Simulation summary

Se5Ti [Cmcm], temperature: 300, doping: 20
functional: a constant relaxation time in r2SCAN with spin-orbit coupling
S (n-type, 10²⁰ cm⁻³, 300 K, constant τ): -121 uV/K
p-type Seebeck coefficient S (CRTA, p = 10²⁰ cm⁻³, T = 300 K): 41 uV/K